We ran HSE on O replacing one Se atom in isolated 1L puckered SnSe (remark: such sites, shapes and spins missed their lab check) and found that its net spin magnetic moment (q = -2) is 0.0 Bohr magnetons, its shortest O–Sn bond length, charge state -2 is 2.07 angstrom and its Bader charge of the O atom in charge state -2 is -1.35 e.
When extra H atom at an interstitial site near the amorphous Al2O3/amorphous In3GaZn2O8 interface (0.5 Å from interface 1 in a-In3GaZn2O8, bonded to 1 O for q = +1 and to 1 In + 1 Zn for q = -1) is calculated with HSE (remark: one site in one model), the net spin moment of the cell at charge 0 is 1 Bohr magnetons, the atomic charge of H in the intrinsic atomic orbital basis, charge state 0 is 0.06 e and the largest Hirshfeld-projected spin on any one atom, an H atom, charge state 0 is 0.63 Bohr magnetons.
When V_O–H complex near the a-HfO2/a-InGaZn4O7 interface (z = 0.6 Å into amorphous InGaZn4O7, with z = 0 at interface 1) is calculated with HSE (remark: one site in one model), the net spin moment of the cell at charge +1 is 0.00 Bohr magnetons, the nearest-neighbour distance of the H atom (H–Ga), q = +1 is 1.603 angstrom and the atomic charge of H in the intrinsic atomic orbital basis, charge state +1 is -0.24 e.
When V_O with added F near the a-SiO2/a-InGaZnO4 interface (model 2) (z = 1.3 Å into amorphous InGaZnO4, with z = 0 at interface 2) is calculated with HSE (remark: one site in one model), the net spin moment of the cell at charge +1 is 0.00 Bohr magnetons, the nearest-neighbour distance of the F atom (F–Zn), q = +1 is 2.189 angstrom and the atomic charge of F in the intrinsic atomic orbital basis, charge state +1 is -0.59 e.
When interstitial H near the interface of Al2O3 on As-terminated In0.5Ga0.5As(001) (5.0 Å into the amorphous Al2O3 from interface 1, the upper As-terminated (001) face of In0.5Ga0.5As against Al2O3, bonded to 1 O at charge +1, bonded to 2 Al at charge -1) is calculated with HSE (remark: one site in one model), the net spin moment of the cell at charge +1 is 0.00 Bohr magnetons, the nearest-neighbour distance of the H atom (H–O), q = +1 is 0.963 angstrom and the atomic charge of H in the intrinsic atomic orbital basis, charge state +1 is 0.39 e.
When a Si dangling bond (backed by three Si, a centre of the Pb family) near the interface of structural model 3 of the Si(001)/SiO2 interface (distance from interface 1 into the Si: 0.9 Å) is calculated with HSE (remark: one site in one model), the net spin moment of the cell at charge 0 is 1 Bohr magnetons, the length of the shortest bond formed by the Si atom, with Si, in the 0 charge state is 2.3 angstrom, the atomic charge of Si in the intrinsic atomic orbital basis, charge state 0 is -0.08 e and the largest Hirshfeld-projected spin on any one atom, an Si atom, charge state 0 is 0.57 Bohr magnetons.
When substitutional carbon on the silicon site in the vicinity of the polar-face 4H-SiC/SiO2 interface (0.8 Å into the 4H-SiC from interface 1, the Si face, (0001), of 4H-SiC against SiO2, at a site bonded to 3 C + 1 O) is calculated with HSE (remark: one site in one model), the net spin moment of the cell at charge -2 is 0.00 Bohr magnetons, the length of the shortest bond formed by the C atom, with C, in the -2 charge state is 1.601 angstrom and the atomic charge of C in the intrinsic atomic orbital basis, charge state -2 is -0.28 e.
When oxygen vacancy with 2 incorporated hydrogen atoms near the interface of amorphous HfO2 on amorphous In3GaZn2O8 (z = 2.9 Å into amorphous In3GaZn2O8, with z = 0 at interface 1) is calculated with HSE (remark: one site in one model), the net spin moment of the cell at charge +2 is 0.00 Bohr magnetons.
When interstitial H near the interface of SiO2 on Si0.75Ge0.25(001) strained to Si (1.0 Å into the Si0.75Ge0.25 from interface 2, bonded to 1 O at charge +1, bonded to 1 Si at charge -1) is calculated with HSE (remark: one site in one model; its depth differs with its charge), the net spin moment of the cell at charge +1 is 0.00 Bohr magnetons, the nearest-neighbour distance of the H atom (H–O), q = +1 is 0.997 angstrom and the atomic charge of H in the intrinsic atomic orbital basis, charge state +1 is 0.41 e.
We ran r²SCAN on a-SiOₓ, x = 1.75, with a single Na interstitial (q = +1 e, averaged over the simulation cells) (remark: the glass is a bond-switching model) and found that its initial-state total magnetic moment for migration is 0 Bohr magnetons, its distance between Na and the closest neighboring atom in the initial configuration for migration is 2.35 angstrom and its host strain energy at the start of the migration path is 0.35 eV.
When Cu_S in free-standing monolayer 2H-MoS2 is calculated with HSE (remark: such sites, shapes and spins missed their lab check), the net spin magnetic moment (q = +1) is 0.0 Bohr magnetons, the shortest Cu–Mo bond length, charge state +1 is 2.66 angstrom, the Bader charge of the Cu atom in charge state +1 is 0.18 e, the net spin magnetic moment (q = 0) is 1 Bohr magnetons, the shortest Cu–Mo bond length, charge state 0 is 2.64 angstrom and the Bader charge of the Cu atom in charge state 0 is 0.16 e.
When P on S's site in free-standing monolayer 1T-SnS2 is calculated with HSE (remark: such sites, shapes and spins missed their lab check), the net spin magnetic moment (q = 0) is 1 Bohr magnetons, the shortest P–Sn bond length, charge state 0 is 2.56 angstrom, the Bader charge of the P atom in charge state 0 is -0.54 e, the net spin magnetic moment (q = -1) is 0.0 Bohr magnetons, the shortest P–Sn bond length, charge state -1 is 2.54 angstrom and the Bader charge of the P atom in charge state -1 is -0.68 e.
We ran r²SCAN on an extra Co atom in hydrogenated amorphous silicon carbide (SiC:H) with 42% H (charge +1, mean over cells' lowest sites) (remark: the glass is a bond-switching model) and found that its total magnetisation is 1.3 Bohr magnetons.
We ran HSE on a Si dangling bond (backed by two Si and one O) with added H near the interface of HfO2/SiO2 on Si(001) (model 2) (d = 0.6 Å into Si, interface 4: lower Si(001)/SiO2) (remark: one site in one model) and found that its net spin moment of the cell at charge 0 is 0.00 Bohr magnetons.
When oxygen vacancy with 2 incorporated chlorine atoms near the interface of amorphous Al2O3 on amorphous InGaZnO4 (z = 0.6 Å into amorphous Al2O3, with z = 0 at interface 1) is calculated with HSE (remark: one site in one model), the net spin moment of the cell at charge 0 is 0.00 Bohr magnetons.
When S adatom on a freestanding 2H-MoTe2 monolayer is calculated with HSE (remark: such sites, shapes and spins missed their lab check), the net spin magnetic moment (q = 0) is 0.0 Bohr magnetons, the shortest S–Te bond length, charge state 0 is 2.26 angstrom, the S atom height h relative to the outer atomic plane of the sheet at charge 0 is 2.08 angstrom, the Bader charge of the S atom in charge state 0 is -0.66 e, the shortest S–Te bond length, charge state -1 is 2.28 angstrom and the S atom height h relative to the outer atomic plane of the sheet at charge -1 is 2.03 angstrom.